Simulation summary

Formula  Space group  System  Method  Distance from As to Si (the 4 nearest Si) [Å]  Stretching force constant between As and Si (the 4 nearest Si) [eV/Å²]
diamond cubic Si  Fd-3m, no. 227  As_Si center, net charge +1 e  DFT-HSE06  2.41  6.6